DFT results

When the band of the O-H stretch of hydrogen-bonded OH bonded to Si (the 3rd highest in wavenumber of 3 such; one mode per cell) at the reacting site after the step O-SiMe3* + Sn(NMe2)4 → O-Sn(NMe2)3* + SiMe3(NMe2) (earlier: SiMe3(NMe2) binds at O-H and loses NMe2 as HNMe2) on (101) surface of α-cristobalite SiO2 with 4.9 Q³ silanols/nm² (cell covering 1.6 square nanometres) is calculated with PBEsol (remark: not checked against measurements; the product may have lower forms; rough, from few k-points), the infrared intensity (per cell, summed over both in-plane directions) is 2200 km/mol.